Calculated properties

Compound, Symmetry, System, Method, V/N [A^3/atom]
LaYNb2O8, C2, +3% biaxial strain in the (010) plane, MACE-MPA-0 (machine-learned potential), 14.1
Al6Se7, P21/m, -, r2SCAN+rVV10, 21.2